{"formula": "gas-phase reaction Sn(NMe2)3(OiPr) → Sn(NMe2)2(OiPr) + NMe2", "xc": "ωB97M-V//PBE0-D3(BJ)", "remark": "not checked against measurements", "bond dissociation energy at 298 K (as an enthalpy) [kJ mol⁻¹]": 241.4, "reaction Gibbs energy, Δ_rG, at T = 298 K and p = 1 bar [kJ mol⁻¹]": 182, "reaction Gibbs energy, Δ_rG, at T = 500 K and p = 1 bar [kJ mol⁻¹]": 141, "reaction Gibbs energy, Δ_rG, at T = 700 K and p = 1 bar [kJ mol⁻¹]": 100}
{"formula": "gas-phase reaction GaCl(NH2)2 → Ga(NH2)2 + Cl", "xc": "ωB97M(2)//PBE0-D3(BJ)", "remark": "not checked against measurements", "bond dissociation energy at 298 K (as an enthalpy) [kJ mol⁻¹]": 444.3}